A (001) slab of C2GeSi (P-4m2) was studied in DFT (r2SCAN) (remark: may be polar), where its specific surface energy equals 2.49 J/m2.
Within DFT (r2SCAN), a (110) slab of Ge2K2O3 (I213) (remark: may be polar) is found to have a specific surface energy of 0.56 J/m2.